First-principles data

* SrF2 (111) surface, reaction Sr* + 2 F* + C2H6(g) → Sr vacancy + SrF(C2H5)(g) + HF(g) at a top Sr atom (originally bonded to 7 F), cell area 1.29 nm²: RPBE//r²SCAN+rVV10 (remark: r2SCAN+rVV10 missed its lab check on which materials etch) overall reaction energy per atom removed 7.91 eV
* HfF4(100), reaction Hf* + 4 F* + NH3(g) → Hf vacancy + HfF4(NH3)(g) at a top Hf atom (originally bonded to 6 F), 1.52 nm² cell: rev-vdW-DF2//r²SCAN+rVV10 (remark: not checked against measurements) overall reaction energy per atom removed 1.70 eV